DFT results

clean W(100), one impact of a neutral 8 eV He atom, normal impact, aim point at in-plane distances of 1.86 and 1.91 Å from two outermost-layer W atoms, sample at 0 K, depths referenced to the topmost host atom, negative outward
functional: r2SCAN molecular dynamics
remark: one trajectory, not a mean
nearest-neighbor distance of the projectile at t = 22.8 fs: 1.47 Å
nearest-neighbor distance of the projectile at t = 26.6 fs: 1.65 Å
nearest-neighbor distance of the projectile at t = 41.2 fs: 1.78 Å
nearest-neighbor distance of the projectile at t = 49.7 fs: 2.22 Å
nearest-neighbor distance of the projectile at t = 53.4 fs: 2.59 Å
nearest-neighbor distance of the projectile at t = 60.7 fs: 3.57 Å

bare Si(100), with buckled dimers (p(2×2)), one impact of a neutral 5 eV Cl atom, incident along the normal, aimed at a point 0.1 Å from the highest Si atom, on a line that passes 0.10 Å from Si at the top and 1.82 Å from Si 1.4 Å below the top, slab at 0 K, depths below the host's highest atom, negative above it
functional: r2SCAN molecular dynamics
remark: one trajectory, not a mean
nearest-neighbor distance of the projectile at t = 1.3 fs: 3.79 Å
nearest-neighbor distance of the projectile at t = 12.4 fs: 3.15 Å
nearest-neighbor distance of the projectile at t = 22.8 fs: 2.50 Å
nearest-neighbor distance of the projectile at t = 32.3 fs: 1.83 Å
nearest-neighbor distance of the projectile at t = 38.6 fs: 1.60 Å
nearest-neighbor distance of the projectile at t = 67.6 fs: 3.15 Å

bare Pt(111), one impact of a neutral 4 eV Xe atom, incident at 45° from the normal, on a line that passes 1.61 Å from Pt at the top and 1.20 Å from Pt at the top, slab at 0 K, depths below the host's highest atom, negative above it
functional: r2SCAN molecular dynamics
remark: one trajectory, not a mean
nearest-neighbor distance of the projectile at t = 1.3 fs: 4.46 Å
nearest-neighbor distance of the projectile at t = 27.2 fs: 3.99 Å
nearest-neighbor distance of the projectile at t = 53.6 fs: 3.44 Å
nearest-neighbor distance of the projectile at t = 80.1 fs: 2.93 Å
nearest-neighbor distance of the projectile at t = 107.2 fs: 2.51 Å
nearest-neighbor distance of the projectile at t = 130.8 fs: 2.38 Å

HfO2(-111) (monoclinic, clean surface), one impact of a neutral 25 eV Ar atom, incident along the normal, aimed at a point 0.1 Å from the highest atom, which is O, on a line that passes 0.10 Å from O at the top and 1.82 Å from Hf 0.9 Å below the top, slab at 0 K, depths below the host's highest atom, negative above it
functional: r2SCAN molecular dynamics
remark: one trajectory, not a mean
nearest-neighbor distance of the projectile at t = 77.5 fs: 2.95 Å
nearest-neighbor distance of the projectile at t = 117.6 fs: 2.94 Å
nearest-neighbor distance of the projectile at t = 158.2 fs: 3.29 Å
nearest-neighbor distance of the projectile at t = 197.2 fs: 3.47 Å
nearest-neighbor distance of the projectile at t = 236.2 fs: 3.85 Å

graphite(0001), one impact of a neutral 5 eV Ar atom, incident at 60° from the normal, on a line that passes 1.38 Å from C at the top and 1.31 Å from C at the top, slab at 0 K, depths below the host's highest atom, negative above it
functional: r2SCAN molecular dynamics
remark: one trajectory, not a mean
nearest-neighbor distance of the projectile at t = 88.4 fs: 2.85 Å
nearest-neighbor distance of the projectile at t = 119.6 fs: 3.17 Å
nearest-neighbor distance of the projectile at t = 135.2 fs: 3.35 Å
nearest-neighbor distance of the projectile at t = 150.7 fs: 3.50 Å
nearest-neighbor distance of the projectile at t = 181.9 fs: 3.77 Å

clean Cu(111), one impact of a neutral 25 eV Ar atom, arriving at 90° to the surface plane, directed at a point 0.1 Å from the highest copper atom, line of approach 0.10 Å from top Cu and 1.36 Å from Cu 2.1 Å down from the top, target at 0 K, depths beneath the host's outermost atom, negative toward the vacuum
functional: r2SCAN molecular dynamics
remark: one trajectory, not a mean
nearest-neighbor distance of the projectile at t = 46.7 fs: 2.85 Å
nearest-neighbor distance of the projectile at t = 62.3 fs: 3.17 Å
nearest-neighbor distance of the projectile at t = 78.6 fs: 3.60 Å
nearest-neighbor distance of the projectile at t = 94.9 fs: 4.10 Å